DFT results

r²SCAN+SOC predicts that cubic Ba$_{3}$Ru$_{4}$Ga$_{4}$ (I$\bar{4}$3m, no. 217) has a calculated E$_{LUMO}$ − E$_{HOMO}$ of 0.000 eV.